First-principles data

crystal; symmetry; method; result
HgAg2O2; P43212, no. 96; r2SCAN; "EFG tensor eigenvalue V_zz for Ag -19.6 ×10²¹ V/m²; (V_xx − V_yy)/V_zz at the Ag site 0.11; EFG tensor eigenvalue V_zz for O 7.89 ×10²¹ V/m²; (V_xx − V_yy)/V_zz at the O site 0.40; absolute value of the nuclear quadrupole coupling constant of oxygen 4.88 MHz; highest ν_NQR(O) 1.42 MHz"
Sn4Rh; Ccce, no. 68; r2SCAN; "EFG tensor eigenvalue V_zz for Rh 1.63 ×10²¹ V/m²; (V_xx − V_yy)/V_zz at the Rh site 0.38; EFG tensor eigenvalue V_zz for Sn 11.0 ×10²¹ V/m²; (V_xx − V_yy)/V_zz at the Sn site 0.73"